DFT results

Q: What does G₀W₀@r²SCAN + r²SCAN relaxation energies give for Sb at the Zn position (SbZn) in wurtzite zinc(II) oxide (remark: the host's gap may be too narrow; not converged with the cell's size; not checked against measurements)?
A: The double donor level (+2/+1) above Ev is 1.64 eV.

Task: estimate the LAK on r²SCAN geometries result for a Zn atom (bonded to 4 O; 3.62 Å from the defect) at an O vacancy (charge 0; the missing O was bonded to 2 Ga and 1 Zn; nearest metals Zn at 1.4 Å, Ga at 1.6 Å, Ga at 2.6 Å, Ga at 3.2 Å and Zn at 3.5 Å) in a-InGaZnO4 model prepared by cooling at 3 K/ps (remark: such values missed their lab check; a learned potential made the glass).
Answer: ⁶⁷Zn quadrupolar coupling constant C_Q 9.8 MHz

Q: What does B2GP-PLYP-D3(BJ)//ωB97X-D3(BJ) give for ion-pair production in the gas phase (e + ReO2F2 → ReO2F⁺ + F⁻ + e) (remark: not checked against measurements)?
A: The thermochemical threshold at 0 K is 11.00 eV.

Q: What does HSE06 ΔSCF give for an O atom (bonded to 2 Si at 1.63 to 1.65 Å with an angle of 133°; 3.0 Å from the defect's centre; 1.4 Å into the amorphous SiO2 from the interface) at a Si dangling bond (backed by three Si, a centre of the Pb family) with P in place of the Si (charge 0; 0.8 Å into the Si from the interface) in a stack of Si(001)–SiO2 interface model 3 (remark: atoms' shifts narrowly missed their lab check; one small model of the interface)?
A: The O 1s core-electron binding energy shift (ΔCEBE), zeroed at the interior average of the amorphous SiO2 film without the defect is -0.77 eV.

Q: What does r²SCAN+rVV10 give for tetragonal (P42/nmc) Hf0.5Zr0.5O2 with Se on 3.12% of the anion sites (relaxed lattice parameters and positions (zero stress), one Hf16Zr16O62Se2 SQS, no configurational averaging) (remark: the tetragonal cell is distorted, and is tetragonal only on average)?
A: The V/N_cation is 34.72 Å3.

Q: What does r2SCAN meta-GGA give for an O atom (neighbours Ga at 1.83 Å (which has 4 O), Zn at 2.05 Å (4 O), In at 2.15 Å (6 O); H at 2.27 Å; 2.27 Å from the defect) at interstitial H (charge 0; as H on metal; nearest metals In at 1.9 Å, Ga at 2.0 Å, Zn at 2.4 Å, In at 3.5 Å and Zn at 3.6 Å) in amorphous In-Ga-Zn oxide (In:Ga:Zn = 3:1:1) (remark: a learned potential made the glass; the structure isn't a minimum in HSE06; this form is never the stable one in HSE06)?
A: The s-channel spin population in the atom's projector augmented-wave sphere is 0.002 electrons and the atomic p spin population (PAW sphere) is 0.067 electrons.

Task: estimate the optB88-vdW//rev-vdW-DF2 result for the reaction W(Cp)* → W* + (Cp)* on W(110) (remark: this method puts whole depositions too far uphill).
Answer: reaction energy E_rxn, non-interacting separate adsorbates 0.12 eV

Task: estimate the BEEF-vdW on rescaled rev-vdW-DF2 geometries result for one Rh atom filling a monovacancy 4.4 Å beneath the Ir(111) surface (remark: the same calculation in rev-vdW-DF2 missed its lab check on pure metals).
Answer: Rh_Ir defect formation energy with chemical potentials from solid Rh and solid Ir -0.07 eV

Q: What does HSE06-D3(BJ)//r²SCAN+rVV10 give for the reaction O-H* + APTES → O-Si(OEt)2(C3H8N)* + EtOH (APTES = (3-aminopropyl)triethoxysilane) on amorphous HfO2 surface bearing 6.7 OH groups per nm² (1.19 nm² supercell) (remark: not checked against measurements; one patch of a glass that a learned potential made)?
A: The energy of the adsorbed products relative to the separated reactants is -2.48 eV, the reaction energy from the separated reactants to the separated products is -1.82 eV and the desorption energy of the gaseous by-product is 0.66 eV.

Q: What does r²SCAN+rVV10 give for wurtzite AlN with Zn on 8.33% of the cation sites and Si on 8.33% of the cation sites ((0001) film at -1% biaxial strain, one quasi-random Al40Zn4Si4N48 cell)?
A: The average Born effective charge of Al perpendicular to the c axis is 2.56 e, the mean Z*zz of Al (z ∥ c) is 2.69 e, the average Born effective charge of Zn perpendicular to the c axis is 1.71 e, the mean Z*zz of Zn (z ∥ c) is 1.88 e, the average Born effective charge of Si perpendicular to the c axis is 3.08 e and the mean Z*zz of Si (z ∥ c) is 3.33 e.

Task: estimate the DD-PBE0 result for nitrogen incorporated in place of oxygen in the amorphous Ga2O3 network (EF = E_CBM, μ referenced to ½N2 and ½O2) (remark: a learned potential made the glass; not checked against measurements, and a related check on crystals missed; a single hole may be bound too weakly).
Answer: SD of E_form over sites (charge state 0) 0.21 eV

Q: What does rev-vdW-DF2 give for CF3 on an initially clean (110) surface of RuAl (coverage 1.00 per nm², reacted: split into CF (on Ru) and 2 × F (on Al and Ru), 2 C-F bonds opened) (remark: the same calculation in r2SCAN+rVV10 missed its lab check; other products may be lower)?
A: The reactive chemisorption energy, gas-phase reference (negative = exothermic) is -4.06 eV.

Q: What does r²SCAN+rVV10 give for Mo(C6H6)2 adsorbed on β-Si3N4(0001) with 6.0 F and 6.0 NH per nm² (coverage 0.67 per nm², intact) (remark: not checked against measurements)?
A: The adsorbate binding energy Eb (more negative = stronger binding) is -0.55 eV.

Q: What does PBE0-D3(BJ)/SMD//B3LYP-D4 give for HCl-mediated Ga–As bond scission in the GaAs model cluster Ga(OH)2(H2O)-AsH2 in water (extra explicit H2O: 3, etchant: 1 mol/L, preassociated, pathway: direct, no adduct) (remark: this method missed its lab check; includes the metal's uptake of water; the metal may hold too few waters)?
A: The relative Gibbs energy of the pre-reactive complex (25 °C, separated reactants as zero) is -31.1 kJ mol⁻¹, the Gibbs free energy of the first transition state (H transfer) relative to the separated reactants at 25 °C is 21.4 kJ mol⁻¹, the ΔG of INT relative to isolated reactants at 25 °C (bond uncleaved, no new non-water ligand on the metal) is 3.3 kJ mol⁻¹, the Gibbs energy of the second transition state relative to the separated reactants (Ga-Cl forms and Ga-As breaks, 25 °C) is 10.9 kJ/mol and the ΔGPC relative to isolated reactants (T = 25 °C) is -34.5 kJ mol⁻¹.

Task: estimate the r²SCAN+rVV10 result for N substitutional at the Se site of freestanding single-layer 1T-SnSe2.
Answer: most stable charge state for EF at midgap 0.00 e

Q: What does RPBE-D3//r²SCAN+rVV10 give for NH3 on an initially clean (110) surface of In0.5Ga0.5As (not dissociated, surface concentration 0.69E14 cm-2) (remark: the same calculation in r2SCAN+rVV10 missed its lab check; the alloy is an ordered stand-in)?
A: The adsorbate binding energy Eb (more negative = stronger binding) is -1.03 eV.